Calculated properties

r²SCAN predicts that rhombohedral Cu₃HoCl₆ (R3) has a static relative permittivity of 6.9.
r²SCAN gives trigonal Cu₂ThP₂ (P3̄m1) a static relative permittivity of 29.7.
r²SCAN predicts that monoclinic SnCdNa₂S₄ (Pc) has a static relative permittivity of 6.9.
r²SCAN gives K3Ba3AsP2 (P-62m) a static relative permittivity of 47.9.